Calculated properties

compound	case	method	remark	result
the reaction CH3CH2I* → CH2CH2I* + H* on Ru(0001) precovered with 3.1 Me-amd per nm²	1.59 nm² cell, Me-amd: N,N'-dimethylacetamidinate	RPBE//rev-vdW-DF2	only an estimate, as no saddle converged; a reactant or product has no intact minimum; the clean surface's cell may differ in width; the clean surface's value is doubtful; further bonds break past the saddle	energy of the transition state less that on the clean surface, both relative to the gas 2.91 eV
luzonite-type AlGa$_3$As$_4$	Au$_{Al}$, an ordered alloy, in the growth that favours it most, with chemical potentials relative to the elements of 0 eV for Au and -1.17 eV for Al	r2SCAN with HSE06 band edges	not converged with the cell's size; a lower state may be missing; not checked against measurements	formation energy with Fermi level at valence band top (charge 0) 1.74 eV
amorphous Al$_2$O$_3$ with no surface termination	one impact of a neutral 25 eV Ar atom, incident along the normal, on a line that passes 0.83 Å from O 1.5 Å below the top and 1.21 Å from Al 1.9 Å below the top, slab at 0 K, at the moment of the greatest force on the projectile	r2SCAN molecular dynamics	one trajectory, not a mean; a learned potential made the glass	force on the projectile 21.1 eV/Å; distance from the projectile to the nearest O atom 1.74 Å; depth of the projectile (below the host's highest atom, negative above it) 0.29 Å; kinetic energy of the projectile 12.68 eV
amorphous gallium-zinc oxide (1:1 Ga:Zn)	O atom (bonded to 3 Ga; 2.60 Å from the defect) at an O vacancy (charge +2; the missing O was bonded to 2 Ga and 1 Zn; nearest metals Zn at 2.1 Å, Ga at 2.1 Å, Ga at 2.5 Å, Ga at 3.1 Å and Ga at 3.7 Å)	r2SCAN meta-GGA	not checked against measurements; a learned potential made the glass; includes a lasting rearrangement of the glass; without the cell's charged background, about 0.2 eV higher per unit of positive charge; with the core hole its sign may differ	initial-state O 1s binding-energy shift (relative to its element's mean in the defect-free film) 0.82 eV; initial-state O 1s binding-energy shift (relative to the same atom without the defect) 0.25 eV